compound; space group; case; theory; result
hexagonal Pt2B; P63/mmc; Ag substitutional on Pt, 1-in-16 replacement; r²SCAN; N(E) within ~0.4 eV of EF 0.427 states/eV per atom
Ti23PdIr8; I-4m2; -; r²SCAN; N(E) within ~0.4 eV of EF 1.151 states/eV per atom
tetragonal Zr2HfSc; P4/mmm; -; GGA-PBEsol; N(E) within ~0.4 eV of EF 1.380 states/eV per atom
trigonal Zn2CaBaGe2; P-3m1; neutral Ca-on-Ba antisite defect, calculated in a cell of 24 atoms; mBEEF; N(E) within ~0.4 eV of EF 0.229 states/eV per atom
coldwellite (Ag2Pd3S); -; neutral Ag-on-Pd antisite defect, calculated in a cell of 24 atoms; MS-PBEl; N(E) within ~0.4 eV of EF 0.324 states/eV per atom
trigonal In3Au7; P-3c1; -; GGA-PBEsol; N(E) within ~0.4 eV of EF 0.241 states/eV per atom
tetragonal Pt4CaSi2; P42/mnm; Hf substitutional on Ca, 1-in-4 replacement; r²SCAN-L; N(E) within ~0.4 eV of EF 0.430 states/eV per atom
monoclinic ReMo3S5Se3; Cm; neutral missing S atom (site 5 of 5), calculated in a cell of 24 atoms; HISS; N(E) within ~0.4 eV of EF 0.271 states/eV per atom
TaPdCu4; F-43m; -; optB88-vdW; N(E) within ~0.4 eV of EF 0.453 states/eV per atom
tetragonal AlNb2Zr; P4/mmm; -; r²SCAN; N(E) within ~0.4 eV of EF 0.893 states/eV per atom
rhombohedral La8As4PSe3; R-3m; Y substitutional on La (next to 3 As and 3 Se), 1-in-16 replacement; mBEEF; N(E) within ~0.4 eV of EF 0.373 states/eV per atom
orthorhombic Cu6PdNiRu2Co4; Amm2; -; r²SCAN; "N(E) within ~0.4 eV of EF 0.797 states/eV per atom; spin polarisation of the electronic states near the Fermi level -30.39 %; highest spin moment of any atom 2.082 Bohr magnetons; enthalpy of mixing ΔH_mix from the I4mm end members Co2RuNiCu3 and Co2RuPdCu3 -1.772 meV/atom"
triclinic Ga2LaSr; P-1; Cd substitutional on Ga (8-fold site), 1-in-16 replacement; r²SCAN; N(E) within ~0.4 eV of EF 0.722 states/eV per atom
monoclinic TaTi3C; C2/m; -; r²SCAN+SOC; N(E) within ~0.4 eV of EF 0.880 states/eV per atom
Pt5S4Se3Te3; P3m1; neutral Te interstitial, 45-atom cell; r²SCAN+D3(BJ); N(E) within ~0.4 eV of EF 0.262 states/eV per atom
monoclinic Rh7Ru5; P2/m; neutral missing Rh atom (next to 10 Rh and 2 Ru), calculated in a cell of 24 atoms; r²SCAN; N(E) within ~0.4 eV of EF 1.096 states/eV per atom
Sc4RhNi2Zn; R-3m; In substituting for Zn, 1 in 4; r²SCAN; N(E) within ~0.4 eV of EF 0.619 states/eV per atom
tetragonal AlAg3La; I4mm; Ge substitutional on Al, 1-in-5 replacement; optB88-vdW; N(E) within ~0.4 eV of EF 0.645 states/eV per atom
CuAu-type IrNb; -; Na substitutional on Ir, 1-in-16 replacement; HSE03; N(E) within ~0.4 eV of EF 0.615 states/eV per atom
rhombohedral Sc2PBi; R-3m; La substitutional on Sc, 1-in-14 replacement; optB88-vdW; N(E) within ~0.4 eV of EF 0.397 states/eV per atom
hexagonal AlPtHf; P-62c; Zr substitutional on Hf, 1-in-12 replacement; HSE; N(E) within ~0.4 eV of EF 0.287 states/eV per atom
TaNbC2; P-1; -; HSE; N(E) within ~0.4 eV of EF 0.284 states/eV per atom
monoclinic Al2CuAgTa2; Pm; Sc substitutional on Ta (next to 2 Ag, 7 Al, 3 Cu and 4 Ta), 1-in-12 replacement; GGA-PBEsol; N(E) within ~0.4 eV of EF 0.718 states/eV per atom
orthorhombic NbMo2TiSe8; Pmm2; Cl substitutional on Se (next to 1 Mo and 2 Ti), 1-in-16 replacement; SOGGA11; N(E) within ~0.4 eV of EF 0.533 states/eV per atom
triclinic Ga6Zr9HfO2; P1; dopants far apart; GGA-PBEsol; "N(E) within ~0.4 eV of EF 0.613 states/eV per atom; defect pairing energy (negative when pairing is favourable) -0.155 eV"
monoclinic Y5LaAs6; C2/m; -; MS-PBEl; N(E) within ~0.4 eV of EF 0.103 states/eV per atom
rhombohedral PtMn3Nb2; R-3m; Ag substitutional on Pt, 1-in-4 replacement; vdW-DF3-opt1; N(E) within ~0.4 eV of EF 1.150 states/eV per atom
tetragonal Ga3In4Sr; P4/mmm; Li substitutional on Ga (5-fold site), 1-in-12 replacement; GGA-PBEsol; N(E) within ~0.4 eV of EF 0.344 states/eV per atom
trigonal Al3Pt2; P-3m1; vanadium substitutional on Pt, 1-in-18 replacement; GGA-PBEsol; "N(E) within ~0.4 eV of EF 0.264 states/eV per atom; spin polarisation of the electronic states near the Fermi level 3.89 %; total magnetization of the cell 2.935 Bohr magnetons; highest spin moment of any atom 2.025 Bohr magnetons"
rhombohedral Mo3WZr2; R-3m; -; HSE; N(E) within ~0.4 eV of EF 0.417 states/eV per atom
cubic Co3V; Pm-3m; Hf substitutional on vanadium, 1-in-8 replacement; HSE; N(E) within ~0.4 eV of EF 0.311 states/eV per atom
Fe4Ni3; P-1; neutral Fe vacancy (site 1 of 5), 28-atom cell; GGA-PBEsol; "N(E) within ~0.4 eV of EF 0.968 states/eV per atom; spin polarisation of the electronic states near the Fermi level -26.66 %; total magnetization of the cell 45.25 Bohr magnetons; highest spin moment of any atom 2.626 Bohr magnetons"